Computed values

With SCAN+rVV10, we obtain for Al2BN4Sc [Pm] a cell volume per atom of 10.2 A^3/atom.

With PET-OMat-S (machine-learned potential), we obtain for CsPRb2 [Fm-3m] a lowest zone-center optical phonon frequency (negative if imaginary) of 54.14 cm-1.

Calculations on AgAl4CaGe2 [R-3m] with optB88-vdW yield a DOS within ~0.2 eV of EF of 0.174 states/eV per atom.

Calculations on Hg2SeTe [R3m] (+1.5% biaxial strain in the (11-20) plane) with r2SCAN (remark: without LO-TO splitting) yield a highest-frequency Γ mode without LO–TO splitting of 163 cm-1.

With r²SCAN+rVV10, we obtain for Mg3Se4Te2Zn3 [P3m1] a cell volume per atom of 26.2 A^3/atom.

Calculations on chi-Co3W (-3% biaxial strain in the (0001) plane) with PBEsol+SOC yield a magnetic moment per atom of 0.16 μ_B/atom.

With rVV10, we obtain for TaSiP2 [Amm2] a cell volume per atom of 16.3 A^3/atom.

Calculations on Ag2CsRbTe2 [P-3m1] (on the lattice of CsKAg2Te2) with PBEsol (remark: doubtful) yield an average ε∞ of 9.448 and a static refractive index n(0) averaged over directions of 3.074.

Calculations on Au3Cu5 [Cmmm] with HSE06 yield a lowest zone-center optical phonon frequency (negative if imaginary) of 66.33 cm-1.

Calculations on GaAl3As4 [R3m] with SCAN0 yield a calculated smallest direct gap of 2.896 eV. In the lab, Ga0.25Al0.75As (alloy, F-43m) shows a smallest direct gap of 2.42 eV (300 K, Schottky barrier photoresponse).

Calculations on CaGePt [Imm2] (at 3 GPa) with optPBE-vdW yield a calculated VBM–CBM gap of 0.00 eV.

With PBEsol, we obtain for CsH2KS2 [Pm] (-2% biaxial strain in the (100) plane) a strain energy Es of 1.521 meV per atom and an average of the two in-plane principal stresses (tension taken as positive) of -0.446 GPa.